Calculated properties

LDA run on monoclinic Cl4 Ga1 Se1 Ta1 in No. 5 (remark: doubtful: it includes the strain energy of another functional's geometry) finished: formation enthalpy = -1.1 eV per atom
MACE-MPA-0 (machine-learned potential) run on tetragonal Pt1 Y3 Zn2 in No. 123 finished: formation enthalpy = -0.7 eV per atom
optPBE-vdW run on monoclinic Ge1 La4 P1 Te2 in No. 10 finished: formation enthalpy = -1.5 eV per atom
GGA-PBEsol run on hexagonal Cu2 Ta1 Ti1 in No. 187 finished: formation enthalpy = 0.2 eV per atom
PET-MAD-S 1.6 (machine-learned potential) run on In2AlGaTe4 in Cm finished: formation enthalpy = -0.4 eV per atom
r²SCAN+rVV10 run on orthorhombic Ga1 Mg1 Ni1 in No. 38 finished: formation enthalpy = -0.2 eV per atom
GGA-PBEsol run on cubic Al1 Fe1 Mn2 in No. 216 (remark: doubtful) finished: formation enthalpy = -0.2 eV per atom
r²SCAN+SOC run on RePt3 in I4/mmm finished: formation enthalpy = 0.0 eV per atom
r²SCAN run on tetragonal Ag1 Ga2 W1 in No. 123 finished: formation enthalpy = 0.2 eV per atom
r²SCAN+rVV10 run on Pt2Te2ClF3 in P1 finished: formation enthalpy = -1.1 eV per atom
LDA run on tetragonal B1 In2 La1 Ni2 in No. 123 (remark: doubtful: it includes the strain energy of another functional's geometry) finished: formation enthalpy = -0.3 eV per atom
r²SCAN+SOC run on orthorhombic Al3 Au1 Ru2 in No. 65 finished: formation enthalpy = -0.7 eV per atom
LDA run on rhombohedral O2 Sr1 Tl2 in No. 166 finished: formation enthalpy = -1.7 eV per atom
r²SCAN run on monoclinic Ba2 S4 Si1 in No. 11 finished: formation enthalpy = -1.9 eV per atom
BEEF-vdW run on tetragonal P1 Pt3 Y1 in No. 107 finished: formation enthalpy = -1.0 eV per atom
optB88-vdW run on tetragonal In8 N1 P7 in No. 115 (remark: doubtful: it includes the strain energy of another functional's geometry) finished: formation enthalpy = -0.2 eV per atom
HSE run on tetragonal Al3 B1 Cr8 in No. 89 finished: formation enthalpy = 0.9 eV per atom
GGA-PBEsol run on cubic As1 Cl3 Sr3 in No. 221 finished: formation enthalpy = -2.1 eV per atom
SevenNet-l3i5 (machine-learned potential) run on Be2CdZn2Se5 in R3m finished: formation enthalpy = -0.7 eV per atom
r²SCAN-L run on trigonal Pt1 S2 Se2 Zr1 in No. 156 (remark: doubtful: it includes the strain energy of another functional's geometry) finished: formation enthalpy = -1.0 eV per atom
TM run on tetragonal In1 Ti8 in No. 139 finished: formation enthalpy = -0.1 eV per atom
r²SCAN run on rhombohedral Al1 Na1 Se2 in No. 166 finished: formation enthalpy = -1.2 eV per atom
HSE run on rhombohedral Ba1 Cl2 I2 Sr1 in No. 160 finished: formation enthalpy = -2.3 eV per atom
MS1 run on tetragonal Al1 Co1 Ti1 in No. 107 finished: formation enthalpy = -0.5 eV per atom